DFT results

According to rev-vdW-DF2 with spin-orbit coupling, monolayer GaSe-type AlTe on a polar monolayer of α-In2Se3-type In2S3 (1×1 on 1×1 cells, the polar layer strained to fit, as the polar layer's dipole switches from away from GaSe-type AlTe to toward it) (remark: not checked against measurements; rough, as the gap is nearly or fully closed) has a change in the mean electrostatic potential at GaSe-type AlTe's atoms relative to the polar layer's of 0.817 V.